DFT results

Si dangling bond (backed by two Si and one O) near the interface of SiO2 on Si(001) (model 3), 0.8 Å deep in Si, measured from interface 2 | TASK (remark: one site in one model; the same calculation in HSE06 failed its lab check) | Et − Ev (+1/0), Si: 0.33 eV
near-interface V_O in a HfO2/SiO2/Si(001) heterostructure, lower Si(001) face, interface 4 with a-SiO2, site 1.3 Å into the SiO2, bonded to 2 Si | DFT-HSE06 (remark: one site in one model; one charge is only metastable; this method missed its lab check) | Et − Ev (+2/0), Si: -0.40 eV | energy from the +2/0 defect level up to the conduction band minimum of silicon: 1.53 eV | thermodynamic transition level ε(+2/0) relative to the valence band maximum of amorphous HfO2: 2.82 eV | Ec − E(+2/0), amorphous HfO2: 2.74 eV | thermodynamic transition level ε(+2/0) relative to the valence band maximum of amorphous SiO2: 3.39 eV | Ec − E(+2/0), amorphous SiO2: 4.08 eV
an N dangling bond (backed by two Si) near the interface of Si3N4 on Si(111), 0.8 Å into the amorphous Si3N4 from interface 1 | HISS (remark: one site in one model; the glass itself may hold the carrier; the same calculation in HSE06 missed its lab check) | Et − Ev (0/-1), Si: 0.29 eV
silicon vacancy close to the Si(001)/Si4O5N2 interface, Si side of interface 2, 5.0 Å in, site bound to 4 Si | TASK (remark: one site in one model; one charge is only metastable; a nearby site is lower; a lower state of another sort isn't counted; the same calculation in HSE06 missed its lab check) | Et − Ev (+2/0), Si: -0.44 eV | Et − Ev (+1/0), Si: -0.49 eV